Simulation summary

[HSE06] SiGeN2O (P1), +1.5% biaxial strain in the (001) plane: lowest optical phonon at the zone centre (negative if imaginary) = 151.9 cm⁻¹
[r2SCAN] Cd3Al2Te6 (R3): lowest optical phonon at the zone centre (negative if imaginary) = 36.76 cm⁻¹, mean electronic relative permittivity = 6.869, long-wavelength refractive index (mean over directions) = 2.621